{"compound": "AlBN2", "space_group": "Cm", "method": "SevenNet-0 (machine-learned potential)", "formation energy per atom [eV per atom]": -1.10}
{"compound": "Cd2MgSe3", "space_group": "P21", "system": "Sb_{Mg} center, 1/4 substitution", "method": "r²SCAN", "a-axis length [Å]": 4.345, "lattice constant b [Å]": 7.053, "unit-cell parameter c [Å]": 11.44, "avg. dopant–NN distance (4 neighbors) [Å]": 2.891, "change in average atomic volume [%]": 2.584}